DFT results

Formula  Space group  Theory  Computed lowest direct bandgap [eV]
ordered Ge0.5Sn0.5O  Pma2  HSE06@PBE  3.079